DFT results

Ar at the Σ5 (310)[001] symmetric tilt grain boundary in bcc Mo, substituting for Mo 1.2 Å from the boundary plane, one solute atom per 0.78 nm² | r²SCAN (remark: this method missed its lab check) | segregation energy from a substitutional site in bulk Mo (negative if bound) -1.73 eV
Hf at the coincidence interface of Mo(110) with N-terminated TiN(111), one solute atom per 0.98 nm², matched at 14:13 surface cells, rotated by 0.8°, TiN strained by 0.2% and -2.7% | GGA-PBEsol (remark: not checked against measurements; an idealized interface, with no sites tried inside the TiN) | segregation energy from a substitutional site in bulk Mo (negative if bound) (most stable site) -1.22 eV